Calculated properties

rhombohedral lanthanum aluminate, Ge_Al center
functional: r2SCAN meta-GGA
nearest-neighbour Ge–O distance, charge state +1: 1.89 Å
germanium displacement from the lattice site in the +1 charge state: 0.00 Å